Simulation summary

Calculations on H₂O₂(ads) on clean Ir(111) (intact molecule, surface coverage 0.98 nm^-2) with r2SCAN+rVV10 (remark: at best metastable, as a reacted form is lower in r2SCAN+rVV10) yield a min. d(O–Ir), adsorbate O to surface Ir of 2.22 angstrom, a maximum change in O–H bond length upon adsorption of 0.019 angstrom and a largest change in O-O bond length on adsorption of 0.010 angstrom.